Calculated properties

Formula & Space group & System & Functional & Remark & Result \\
\hline
reaction Al(CH3CH(CH2)CH3)3* → Al(CH3CH(CH2)CH3)2* + CH3CH(CH2)CH3* on Al-terminated RuAl(100) precovered with 1.2 dmbd per nm² & - & 1.61 nm² cell, dmbd: 2,3-dimethylbutadiene & harmonic transition-state theory on RPBE//rev-vdW-DF2 & may be too fast, as any rise to the separated fragments isn't counted; the reactant is unbound in this method, so this means little & decadic logarithm of the forward rate coefficient in s⁻¹ at 200 °C -8.3; decadic logarithm of the forward rate coefficient in s⁻¹ at 300 °C -4.9; decadic logarithm of the forward rate coefficient in s⁻¹ at 400 °C -2.6 \\
gaseous Rh(C2H5)Cl3I & - & - & ωB97X-D3(BJ) & a species has a lower, rearranged form & dipole moment μ 3.78 D \\
Ca/W co-substituted Pca2₁ ZrO2 (Ca on 6.25% of cation sites, W on 6.25% of cation sites) & - & stress-free, one quasi-random Zr28Ca2W2O64 cell, uniform polarization reversal with the polar and spacer layers swapping roles & DFT (PBEsol) & the same calculation in r2SCAN+rVV10 missed its lab check; real films switch at far lower fields & intrinsic coercive field for forward switching, from the steepest slope of the energy path 6.6 MV/cm; intrinsic Ec from the steepest slope of the path (backward) 9.1 MV/cm \\
a single Ru adatom on monolayer WS2 under 3% of biaxial tension & - & - & transition-state theory on r2SCAN+rVV10 & this method missed its lab check on barriers & rate constant k_hop(25 °C) per path, easiest direction 0.00034 s⁻¹; rate constant k_hop(100 °C) per path, easiest direction 0.62 s⁻¹; rate constant k_hop(250 °C) per path, easiest direction 3300 s⁻¹; rate constant k_hop(400 °C) per path, easiest direction 380000 s⁻¹ \\
cobalt diffusion along the Σ5 (310)[001] symmetric tilt grain boundary in fcc copper & - & - & DFT (PBEsol) & the same calculation in r2SCAN missed its lab check & Em of the substitutional Co–Cu vacancy pair along [001] 0.67 eV; Em of the substitutional Co–Cu vacancy pair along [1-30] 0.83 eV; Em(Co_i) along [001], interstitial or interstitialcy 0.52 eV; Em(Co_i) along [1-30], interstitial or interstitialcy 1.00 eV \\
acid hydrolysis reaction of SiF3-OHf(OH)3 with H3O⁺ (aqueous Si–O cleavage, Hf silicate cluster model) & - & 3 further explicit waters, etchant at 1 mol/L, associative path & r2SCAN-D4/SMD//B3LYP-D4 & this method missed its lab check; includes the metal's uptake of water; the metal may hold too few waters; forms with a further bridge, which can be much lower, were left out & G(reactant complex) − G(separated reactants) at 25 °C -47.5 kJ/mol; first transition-state free energy with respect to infinitely separated reactants (silicon–oxygen bond formation and hydrogen transfer, 25 °C) -34.7 kJ/mol; ΔG(INT1, adduct) at 25 °C relative to separated reactants -41.4 kJ/mol; Gibbs free energy change from the isolated reactants to the second transition state (involving 2 H transfers) at 25 °C -8.9 kJ/mol; free energy of intermediate 2 (an adduct) with respect to the isolated reactants at 25 °C -28.8 kJ/mol; free energy at 25 °C of the third activated complex (cleavage of the Si-O bond) with the separated reactants taken as zero -12.3 kJ/mol \\
amorphous In-Ga-Zn oxide (In:Ga:Zn = 10:1:1) & - & In atom (neighbours O at 2.09, 2.15, 2.16 and 2.21 Å; H at 1.74 Å; nearest metal Zn at 3.12 Å; 1.74 Å from the defect) at an O vacancy holding one H (charge -1; as H on metal; the missing O was bonded to 4 In; nearest metals In at 2.0 Å, In at 2.0 Å, In at 2.5 Å, In at 2.5 Å and Zn at 3.4 Å) & DFT (r2SCAN) & not checked against measurements; a learned potential made the glass; it may ionize in a larger cell; metals trap two of the electrons, and in HSE06 such forms are almost never as stable as charge +1; without the cell's charged background, about 0.2 eV higher per unit of positive charge; with the core hole its sign may differ & initial-state In 1s core-level binding energy shift relative to the In average in the defect-free film -0.20 eV; ΔEB(In 1s, initial state) with respect to the same site in the defect-free cell -0.55 eV \\
Pb on Ga's site in free-standing monolayer GaS & - & - & hybrid DFT (HSE06) & such sites, shapes and spins missed their lab check & net spin magnetic moment (q = -1) 0.0 μ_B; distance from Pb to the nearest S atom, charge state q = -1 2.74 angstrom; Bader charge of the Pb atom in charge state -1 0.82 e \\
gaseous Co(CO)(NO)(SMe2) & - & name: carbonyl(dimethyl sulfide)(nitrosyl)cobalt & G0W0@ωB97X-D3(BJ)//ωB97X-D3(BJ) & not checked against measurements; spin-contaminated & ionisation energy of occupied level 1, counted from the highest, degenerate levels grouped 7.2 eV; ionisation energy of occupied level 2, counted from the highest, degenerate levels grouped 7.5 eV; ionisation energy of occupied level 3, counted from the highest, degenerate levels grouped 7.6 eV; ionisation energy of occupied level 4, counted from the highest, degenerate levels grouped 7.7 eV; ionisation energy of occupied level 5, counted from the highest, degenerate levels grouped 8.3 eV; ionisation energy of occupied level 6, counted from the highest, degenerate levels grouped 8.4 eV \\
α-Ga2O3 (R-3c) with Nb at 3.12% of the Ga positions and a dopant density of 1.3 × 10²¹ /cm³ & - & periodic array of neutral dopants, at the undoped r2SCAN lattice, site symmetry 3 & DFT (r2SCAN) & not checked against measurements & average bond length around Nb 2.103 angstrom; length of the shortest bond to niobium 2.061 angstrom; longest Nb nearest-neighbor bond length 2.146 angstrom; distance of Nb from the ideal lattice position 0.01 angstrom; total magnetization per dopant atom 1.93 μ_B; average distance from the original host atom to its nearest neighbors before substitution 1.999 angstrom \\
BP & No. 216 & in tension along [110], other stresses relaxed & RPBE & - & true stress at 1% tensile strain 3.55 GPa; true stress at 2.5% tensile strain 8.51 GPa; true stress at 5% tensile strain 15.8 GPa; true stress at 7.5% tensile strain 22.0 GPa; true stress at 10% tensile strain 27.2 GPa; true stress at 12.5% tensile strain 31.4 GPa \\
reaction MoCpN* + H* → MoN* + CpH* on Mo/N-terminated β-Mo2N(001) & - & - & optB88-vdW//rev-vdW-DF2 & the same calculation in rev-vdW-DF2 missed its lab check; only an estimate, as no saddle converged & activation barrier with respect to the separately adsorbed reactants 2.53 eV \\